First-principles data

trigonal Mn2Rh3Ge (space group P-3m1) | r2SCAN (remark: metallic, and in good metals electrons carry most of the heat) | K/G: 2.03 | longitudinal speed of sound: 5.73 km/s | transverse speed of sound: 3.13 km/s | mean sound velocity v_m: 3.49 km/s | θ_D: 433 K | κ_min: 1.2 W m⁻¹ K⁻¹
tetragonal K2WBr2Cl4 (space group I4/m) | r2SCAN+U+rVV10 | K/G: 2.08 | longitudinal speed of sound: 2.80 km/s | transverse speed of sound: 1.52 km/s | mean sound velocity v_m: 1.69 km/s | θ_D: 167 K | κ_min: 0.36 W m⁻¹ K⁻¹
Sb11S18 (space group P1) | r2SCAN+rVV10 (remark: metallic, and in good metals electrons carry most of the heat) | K/G: 1.59 | longitudinal speed of sound: 2.78 km/s | transverse speed of sound: 1.62 km/s | mean sound velocity v_m: 1.80 km/s | θ_D: 182 K | κ_min: 0.39 W m⁻¹ K⁻¹
orthorhombic BaCoOS (space group Cmcm) | r2SCAN | K/G: 1.80 | longitudinal speed of sound: 4.72 km/s | transverse speed of sound: 2.67 km/s | mean sound velocity v_m: 2.96 km/s | θ_D: 330 K | κ_min: 0.78 W m⁻¹ K⁻¹
tetragonal Cs2MgF4 (space group I4/mmm) | r2SCAN | K/G: 2.01 | longitudinal speed of sound: 3.64 km/s | transverse speed of sound: 1.99 km/s | mean sound velocity v_m: 2.22 km/s | θ_D: 250 K | κ_min: 0.61 W m⁻¹ K⁻¹
cubic Nd3Sb5O12 (space group I-43m) | r2SCAN | K/G: 1.51 | longitudinal speed of sound: 4.45 km/s | transverse speed of sound: 2.64 km/s | mean sound velocity v_m: 2.92 km/s | θ_D: 339 K | κ_min: 0.82 W m⁻¹ K⁻¹
tetragonal NbIrAl2 (space group P4/mmm) | r2SCAN (remark: metallic, and in good metals electrons carry most of the heat) | K/G: 1.81 | longitudinal speed of sound: 5.93 km/s | transverse speed of sound: 3.35 km/s | mean sound velocity v_m: 3.73 km/s | θ_D: 449 K | κ_min: 1.2 W m⁻¹ K⁻¹
SrZr3O4F6 (space group Fm-3m) | r2SCAN | K/G: 2.48 | longitudinal speed of sound: 6.91 km/s | transverse speed of sound: 3.54 km/s | mean sound velocity v_m: 3.96 km/s | θ_D: 521 K | κ_min: 1.5 W m⁻¹ K⁻¹
orthorhombic GeVO4 (space group Cmmm) | r2SCAN+U | K/G: 1.79 | longitudinal speed of sound: 9.17 km/s | transverse speed of sound: 5.19 km/s | mean sound velocity v_m: 5.77 km/s | θ_D: 809 K | κ_min: 2.4 W m⁻¹ K⁻¹
orthorhombic Ti3NiO (space group Cmcm) | r2SCAN (remark: metallic, and in good metals electrons carry most of the heat) | K/G: 2.02 | longitudinal speed of sound: 7.37 km/s | transverse speed of sound: 4.03 km/s | mean sound velocity v_m: 4.49 km/s | θ_D: 574 K | κ_min: 1.6 W m⁻¹ K⁻¹
triclinic ordered Ba0.25Sr0.75CoO3 (space group P1) | r2SCAN+U | K/G: 2.05 | longitudinal speed of sound: 5.14 km/s | transverse speed of sound: 2.79 km/s | mean sound velocity v_m: 3.12 km/s | θ_D: 399 K | κ_min: 1.1 W m⁻¹ K⁻¹
orthorhombic TiVS2 (space group Pmma) | r2SCAN | K/G: 1.43 | longitudinal speed of sound: 6.55 km/s | transverse speed of sound: 3.94 km/s | mean sound velocity v_m: 4.36 km/s | θ_D: 517 K | κ_min: 1.3 W m⁻¹ K⁻¹
rhombohedral LaScZn17 (space group R3m) | r2SCAN (remark: metallic, and in good metals electrons carry most of the heat) | K/G: 1.56 | longitudinal speed of sound: 4.86 km/s | transverse speed of sound: 2.86 km/s | mean sound velocity v_m: 3.17 km/s | θ_D: 377 K | κ_min: 0.94 W m⁻¹ K⁻¹
orthorhombic NiAsP (space group Pmn21) | r2SCAN (remark: metallic, and in good metals electrons carry most of the heat) | K/G: 1.74 | longitudinal speed of sound: 6.32 km/s | transverse speed of sound: 3.61 km/s | mean sound velocity v_m: 4.01 km/s | θ_D: 484 K | κ_min: 1.2 W m⁻¹ K⁻¹
orthorhombic Mg2HgS3 (space group Fdd2) | r2SCAN | K/G: 3.14 | longitudinal speed of sound: 4.57 km/s | transverse speed of sound: 2.16 km/s | mean sound velocity v_m: 2.43 km/s | θ_D: 252 K | κ_min: 0.60 W m⁻¹ K⁻¹
Sr8Pd2Au (space group C2/m) | r2SCAN (remark: metallic, and in good metals electrons carry most of the heat) | K/G: 2.29 | longitudinal speed of sound: 2.84 km/s | transverse speed of sound: 1.49 km/s | mean sound velocity v_m: 1.67 km/s | θ_D: 143 K | κ_min: 0.27 W m⁻¹ K⁻¹